With harmonic transition-state theory on rev-vdW-DF2, we obtain for CH3CH2CHCH2* dissociation to CH3CHCHCH2* + H* at the (10-11) surface of ruthenium (remark: this method missed its lab check on barriers) a log10 kf(200 °C) in s⁻¹ of 12.5, a log10 kf(300 °C) in s⁻¹ of 12.6, a log10 kf(400 °C) in s⁻¹ of 12.7, a log10 of the reverse reaction rate per site in s⁻¹ at unit coverages and 300 °C of 6.6 and a log10 of the reaction probability per incident gas molecule at 300 °C of 0.0. Calculations on AlHCl2* dissociation to AlHCl* + Cl* at the (111) surface of copper with harmonic transition-state theory on rev-vdW-DF2 (remark: this method missed its lab check on barriers) yield a log10 kf(200 °C) in s⁻¹ of 8.9, a log10 kf(300 °C) in s⁻¹ of 9.5, a log10 kf(400 °C) in s⁻¹ of 9.9, a log10 of the reverse reaction rate per site in s⁻¹ at unit coverages and 300 °C of 12.0 and a log10 of the reaction probability per incident gas molecule at 300 °C of 0.0. Calculations on the surface dissociation step COH* + * → CO* + H* on N/Ti-terminated TiN(100) with harmonic transition-state theory on optB88-vdW//rev-vdW-DF2 (remark: the same calculation in rev-vdW-DF2 missed its lab check on barriers) yield a log10 kf(200 °C) in s⁻¹ of 4.6, a log10 kf(300 °C) in s⁻¹ of 6.0, a log10 kf(400 °C) in s⁻¹ of 6.9 and a log10 of the reverse reaction rate per site in s⁻¹ at unit coverages and 300 °C of -4.7. Calculations on the reaction SiClN(C(CH3)(NCH(CH3)2))(CH(CH3)2)* → iPr-amd* + SiCl* on Si-terminated CoSi2(111) (iPr-amd: N,N'-diisopropylacetamidinate) with harmonic transition-state theory on optB88-vdW//rev-vdW-DF2 (remark: the same calculation in rev-vdW-DF2 missed its lab check on barriers) yield a log10 kf(200 °C) in s⁻¹ of -0.4, a log10 kf(300 °C) in s⁻¹ of 2.0, a log10 kf(400 °C) in s⁻¹ of 3.6 and a log10 of the reverse reaction rate per site in s⁻¹ at unit coverages and 300 °C of 4.8. Calculations on the reaction MoOF3* → MoOF2* + F* on Mo(110) precovered with 10.7 O per nm² (1.12 nm² cell) with harmonic transition-state theory on optB88-vdW//rev-vdW-DF2 (remark: the same calculation in rev-vdW-DF2 missed its lab check on clean surfaces' barriers; the layer rearranges into a higher form than its reference, and a lower one may exist; the layer has a lower arrangement that the search missed) yield a log10 kf(200 °C) in s⁻¹ of 5.1, a log10 kf(300 °C) in s⁻¹ of 6.5 and a log10 kf(400 °C) in s⁻¹ of 7.4. With harmonic transition-state theory on r2SCAN+rVV10//rev-vdW-DF2, we obtain for the reaction Ru(acac)* → Ru* + acac* on Al-terminated RuAl(100) (acac: acetylacetonate) (remark: the same calculation in rev-vdW-DF2 missed its lab check on barriers; no saddle, and the path may rise further) a log10 kf(200 °C) in s⁻¹ of 5.7, a log10 kf(300 °C) in s⁻¹ of 7.0 and a log10 kf(400 °C) in s⁻¹ of 7.8. Calculations on the reaction CH3OH* → CH2OH* + H* on Si-terminated C54-TiSi2(111) with harmonic transition-state theory on r2SCAN+rVV10//rev-vdW-DF2 (remark: the same calculation in rev-vdW-DF2 missed its lab check on barriers) yield a log10 kf(200 °C) in s⁻¹ of -1.9, a log10 kf(300 °C) in s⁻¹ of 0.5, a log10 kf(400 °C) in s⁻¹ of 2.3, a log10 of the reverse reaction rate per site in s⁻¹ at unit coverages and 300 °C of 1.8 and a log10 of the reaction probability per incident gas molecule at 300 °C of -11.4. Calculations on the reaction Pt(MeCp)(CH3)* → Pt(MeCp)* + CH3* on Pt(111) with harmonic transition-state theory on r2SCAN+rVV10//rev-vdW-DF2 (remark: the same calculation in rev-vdW-DF2 missed its lab check on barriers) yield a log10 kf(200 °C) in s⁻¹ of 7.0, a log10 kf(300 °C) in s⁻¹ of 8.0, a log10 kf(400 °C) in s⁻¹ of 8.7 and a log10 of the reverse reaction rate per site in s⁻¹ at unit coverages and 300 °C of 7.2. With harmonic transition-state theory on optB88-vdW//rev-vdW-DF2, we obtain for the reaction CH3CCH* → CH3CC* + H* on Si-terminated hexagonal MoSi2(10-11) (remark: the same calculation in rev-vdW-DF2 missed its lab check on barriers; a much lower path may exist) a log10 kf(200 °C) in s⁻¹ of -1.8, a log10 kf(300 °C) in s⁻¹ of 0.9, a log10 kf(400 °C) in s⁻¹ of 2.7, a log10 of the reverse reaction rate per site in s⁻¹ at unit coverages and 300 °C of 2.0 and a log10 of the reaction probability per incident gas molecule at 300 °C of 0.0. Calculations on the surface dissociation step CH3C(CH2)CH3* + * → CH3C(CH2)CH2* + H* on Al/Rh-terminated RhAl(110) with harmonic transition-state theory on RPBE//rev-vdW-DF2 (remark: the reactant is unbound in this method, so this means little) yield a log10 kf(200 °C) in s⁻¹ of 5.4, a log10 kf(300 °C) in s⁻¹ of 6.8 and a log10 kf(400 °C) in s⁻¹ of 7.8. Calculations on the reaction CH2CHC* → CHCHC* + H* on Ni/Si-terminated NiSi(010) (axes b < a < c) with harmonic transition-state theory on rev-vdW-DF2 (remark: this method missed its lab check on barriers) yield a log10 kf(200 °C) in s⁻¹ of 0.7, a log10 kf(300 °C) in s⁻¹ of 2.9, a log10 kf(400 °C) in s⁻¹ of 4.4 and a log10 of the reverse reaction rate per site in s⁻¹ at unit coverages and 300 °C of 3.4. Calculations on the reaction cyclo[C(CH2CH3)(Si)CHCHCHCH]* → (EtCp)* + Si* on Ni-terminated δ-Ni2Si(100) (axes b < a < c) with harmonic transition-state theory on RPBE//rev-vdW-DF2 yield a log10 kf(200 °C) in s⁻¹ of 7.0, a log10 kf(300 °C) in s⁻¹ of 8.2 and a log10 kf(400 °C) in s⁻¹ of 9.0. Calculations on Rh(acac)(CO)* → Rh(CO)* + acac* on Rh(111) (acac: acetylacetonate) with harmonic transition-state theory on RPBE//rev-vdW-DF2 yield a log10 kf(200 °C) in s⁻¹ of 5.1, a log10 kf(300 °C) in s⁻¹ of 6.7, a log10 kf(400 °C) in s⁻¹ of 7.8 and a log10 of the reverse reaction rate per site in s⁻¹ at unit coverages and 300 °C of 11.9. With harmonic transition-state theory on r2SCAN+rVV10//rev-vdW-DF2, we obtain for the reaction (CH3)3CNH* → (CH3)3CN* + H* on W(110) (remark: the same calculation in rev-vdW-DF2 missed its lab check on barriers) a log10 kf(200 °C) in s⁻¹ of 12.0, a log10 kf(300 °C) in s⁻¹ of 12.2, a log10 kf(400 °C) in s⁻¹ of 12.4 and a log10 of the reverse reaction rate per site in s⁻¹ at unit coverages and 300 °C of -1.3. With harmonic transition-state theory on RPBE//rev-vdW-DF2, we obtain for the dissociation of adsorbed Al(C2H5)3 into adsorbed Al(C2H5)2 and C2H5 on Cu-precovered, Al-terminated θ-CuAl2(001) (21.9 Cu/nm²) (cell cross-section 1.46 nm^2) (remark: the surface itself rearranges; the layer rearranges into a lower form than its reference; an adsorbed state may be short-lived; the layer has a lower arrangement that the search missed; counts from the reactant's rearranged layer; the layer is metastable; may be too fast, as any rise to the separated fragments isn't counted) a log10 kf(200 °C) in s⁻¹ of 10.5, a log10 kf(300 °C) in s⁻¹ of 11.0 and a log10 kf(400 °C) in s⁻¹ of 11.4. Calculations on the reaction CH3CH2CH2CH* → CH3CH2CH2C* + H* on Al-terminated γ-TiAl(110) with harmonic transition-state theory on RPBE//rev-vdW-DF2 yield a log10 kf(200 °C) in s⁻¹ of 9.5, a log10 kf(300 °C) in s⁻¹ of 10.2, a log10 kf(400 °C) in s⁻¹ of 10.6 and a log10 of the reverse reaction rate per site in s⁻¹ at unit coverages and 300 °C of 6.2. Calculations on the reaction Ir(acac)(CO)2* + O* → Ir(CH3C(O)CC(CH3)O)(CO)2* + OH* on Ir(211) (acac: acetylacetonate) with harmonic transition-state theory on RPBE//rev-vdW-DF2 yield a log10 of the forward reaction rate per site in s⁻¹ at unit coverages and 200 °C of -11.4, a log10 of the forward reaction rate per site in s⁻¹ at unit coverages and 300 °C of -7.1, a log10 of the forward reaction rate per site in s⁻¹ at unit coverages and 400 °C of -4.2 and a log10 of the reverse reaction rate per site in s⁻¹ at unit coverages and 300 °C of -9.9. Calculations on the dissociation of adsorbed Hf(HN(CH3)2)(NH) into adsorbed Hf(NH) and adsorbed HN(CH3)2 on Hf/N-terminated HfN(100) with harmonic transition-state theory on r2SCAN+rVV10//rev-vdW-DF2 (remark: the same calculation in rev-vdW-DF2 missed its lab check on barriers; the program warned about an electronic state) yield a log10 kf(200 °C) in s⁻¹ of 3.5, a log10 kf(300 °C) in s⁻¹ of 5.1, a log10 kf(400 °C) in s⁻¹ of 6.2 and a log10 of the reverse reaction rate per site in s⁻¹ at unit coverages and 300 °C of 6.7. Calculations on the surface reaction cyclo[CCH2CH2CHCHCHCH2CH](ads) → cyclo[CCCH2CH2CHCHCHCH2](ads) + H(ads) on IrAl(110) with mixed Al/Ir termination with harmonic transition-state theory on RPBE//rev-vdW-DF2 yield a log10 kf(200 °C) in s⁻¹ of 13.0, a log10 kf(300 °C) in s⁻¹ of 13.1, a log10 kf(400 °C) in s⁻¹ of 13.1 and a log10 of the reverse reaction rate per site in s⁻¹ at unit coverages and 300 °C of 6.4. With harmonic transition-state theory on optB88-vdW//rev-vdW-DF2, we obtain for the surface dissociation step AlH(CH3)Cl* + * → Al(CH3)Cl* + H* on Al/Sc-terminated Al3Sc(111) (remark: the same calculation in rev-vdW-DF2 missed its lab check on barriers) a log10 kf(200 °C) in s⁻¹ of 12.8, a log10 kf(300 °C) in s⁻¹ of 12.8, a log10 kf(400 °C) in s⁻¹ of 12.8, a log10 of the reverse reaction rate per site in s⁻¹ at unit coverages and 300 °C of 9.3 and a log10 of the reaction probability per incident gas molecule at 300 °C of 0.0. Calculations on the Al(CH3)3Br* + TaBr4* → Al(CH3)2Br* + Ta(CH3)Br4* step on the (110) surface of Al3Ta with Al termination with harmonic transition-state theory on rev-vdW-DF2 (remark: this method missed its lab check on barriers; only an estimate, as no saddle converged; further bonds break past the saddle) yield a log10 of the forward reaction rate per site in s⁻¹ at unit coverages and 200 °C of -6.4, a log10 of the forward reaction rate per site in s⁻¹ at unit coverages and 300 °C of -3.1, a log10 of the forward reaction rate per site in s⁻¹ at unit coverages and 400 °C of -0.8 and a log10 of the reverse reaction rate per site in s⁻¹ at unit coverages and 300 °C of 1.1. With harmonic transition-state theory on RPBE//rev-vdW-DF2, we obtain for splitting of chemisorbed CH3C(CH)OH into adsorbed CH3C(CH)O and a hydrogen adatom on Si-terminated NiSi2(111) a log10 kf(200 °C) in s⁻¹ of 3.3, a log10 kf(300 °C) in s⁻¹ of 4.8, a log10 kf(400 °C) in s⁻¹ of 5.9 and a log10 of the reverse reaction rate per site in s⁻¹ at unit coverages and 300 °C of 0.1. With harmonic transition-state theory on rev-vdW-DF2, we obtain for splitting of chemisorbed Nb(CH3)Cl into adsorbed Nb(CH3) and a chlorine adatom on Si-terminated NbSi2(10-12) (remark: this method missed its lab check on barriers) a log10 kf(200 °C) in s⁻¹ of 5.8, a log10 kf(300 °C) in s⁻¹ of 7.3, a log10 kf(400 °C) in s⁻¹ of 8.2 and a log10 of the reverse reaction rate per site in s⁻¹ at unit coverages and 300 °C of 8.8. With harmonic transition-state theory on r2SCAN+rVV10//rev-vdW-DF2, we obtain for the surface reaction cyclo[C(CH2CH3)(SiCl)CHCHCHCH]* → cyclo[C(CH2CH3)(Si)CHCHCHCH]* + Cl* on a CsCl-type RuSi(110) surface terminated by both Ru and Si (remark: the same calculation in rev-vdW-DF2 missed its lab check on barriers) a log10 kf(200 °C) in s⁻¹ of 1.7, a log10 kf(300 °C) in s⁻¹ of 3.6, a log10 kf(400 °C) in s⁻¹ of 5.0 and a log10 of the reverse reaction rate per site in s⁻¹ at unit coverages and 300 °C of 9.7. With harmonic transition-state theory on rev-vdW-DF2, we obtain for the reaction cyclo[C(CHCH3)CHCHCHCH]* → cyclo[C(CHCH2)CHCHCHCH]* + H* on Al/Co-terminated CoAl(110) (remark: this method missed its lab check on barriers) a log10 kf(200 °C) in s⁻¹ of 10.9, a log10 kf(300 °C) in s⁻¹ of 11.1, a log10 kf(400 °C) in s⁻¹ of 11.3, a log10 of the reverse reaction rate per site in s⁻¹ at unit coverages and 300 °C of 5.6 and a log10 of the reaction probability per incident gas molecule at 300 °C of 0.0. Calculations on the reaction cyclo[CCHCHCHCH]* → CHCHCHCCH* on Si-terminated MnP-type RhSi(011) (axes b < a < c) with harmonic transition-state theory on rev-vdW-DF2 (remark: this method missed its lab check on barriers) yield a log10 kf(200 °C) in s⁻¹ of -1.7, a log10 kf(300 °C) in s⁻¹ of 0.9, a log10 kf(400 °C) in s⁻¹ of 2.7 and a 300 °C reverse rate constant, log10(k/s⁻¹) of 6.3. Calculations on dissociation of adsorbed SiCl2F2 into SiClF2* and Cl* on Si-terminated t-WSi2(112) (tetragonal) with harmonic transition-state theory on optB88-vdW//rev-vdW-DF2 (remark: the same calculation in rev-vdW-DF2 missed its lab check on barriers; the saddle is mainly another motion than the bond's breaking) yield a log10 kf(200 °C) in s⁻¹ of 8.1, a log10 kf(300 °C) in s⁻¹ of 8.8, a log10 kf(400 °C) in s⁻¹ of 9.3, a log10 of the reverse reaction rate per site in s⁻¹ at unit coverages and 300 °C of -2.8 and a log10 of the reaction probability per incident gas molecule at 300 °C of -3.9. With harmonic transition-state theory on optB88-vdW//rev-vdW-DF2, we obtain for Al(CH3CH(CH2)CH3)2Cl* → Al(CH3CH(CH2)CH3)2* + Cl* on the Al/Ni-terminated NiAl(110) surface (remark: the same calculation in rev-vdW-DF2 missed its lab check on barriers; the saddle has no imaginary mode on a rigid slab) a log10 kf(200 °C) in s⁻¹ of 9.3, a log10 kf(300 °C) in s⁻¹ of 9.9, a log10 kf(400 °C) in s⁻¹ of 10.4, a log10 of the reverse reaction rate per site in s⁻¹ at unit coverages and 300 °C of 11.3 and a log10 of the reaction probability per incident gas molecule at 300 °C of 0.0.